Simulation summary

YSc2AlN4 (space group P1), P1 order with 58% unlike pairs by rev-vdW-DF2 (remark: doubtful: it includes the strain energy of another functional's geometry) => total energy with respect to the Cm configuration with 54% unlike-atom pairs 26.88 meV atom⁻¹